DFT results

BiCu2F6 in P-1, No. 2 by r2SCAN+U → mean Bader basin volume (Bi) 16.1 Å³, mean Bader basin volume (Cu) 11.5 Å³, mean Bader basin volume (F) 13.5 Å³
CoNi5 in Amm2 by r2SCAN → states at the Fermi level 1.29 per eV per atom